DFT results

SevenNet-0 (machine-learned potential) predicts that Ba2RuMgN (P4/mmm, tetragonal) has an elastic stiffness c44 of 10.77 GPa, a Poisson's ratio (Hill) of 0.338, a longitudinal wave velocity of the polycrystalline aggregate of 3.730 km/s, a polycrystalline transverse sound velocity of 1.846 km/s and a Debye characteristic temperature from elastic data of 201.1 K. PET-OMat-S (machine-learned potential) gives LaOsAl4 (Pmma, orthorhombic) a formation energy from the elements of -0.5 eV per atom. r2SCAN meta-GGA predicts that Ti3Cr2C2N3 (I4mm) (on the lattice of Zr3Cr2C2N3) has an electronic density of states near the Fermi level (within about 0.2 eV) of 0.208 states/eV per atom, a spin polarization near EF of 5.72 % and a maximum local spin moment of 3.048 Bohr magnetons. r2SCAN meta-GGA gives LuGaB2O6 (R-3, rhombohedral) ((0001) biaxial strain, ε = -3%) a V/N of 10 Å3/atom. r2SCAN meta-GGA gives MoCo4Al5 (P4/mmm, tetragonal) ((100) biaxial strain, ε = -1%) a V/N of 12 Å3/atom. DFT (PBEsol) gives Ga5P3As2 (C2, monoclinic) a formation energy from the elements of -0.4 eV per atom. vdW-DF3-opt2 gives Pb2CdO2I2 (C2/m, monoclinic) a V/N of 25 Å3/atom. PET-OMAD-S (machine-learned potential) predicts that TaSi5CGe5 (P3m1) has an elastic stiffness c44 of 26.88 GPa, a Poisson's ratio (Hill) of 0.325, a longitudinal wave velocity of the polycrystalline aggregate of 5.094 km/s, a polycrystalline transverse sound velocity of 2.596 km/s and a Debye characteristic temperature from elastic data of 322.6 K.